Calculated properties

With OFR2, we obtain for InAlGa2As2P2 (space group Pm, no. 6) an energy of mixing from InGa3As2P2 and InAl3As2P2 in the Pmm2 structure of 0.360 meV/atom.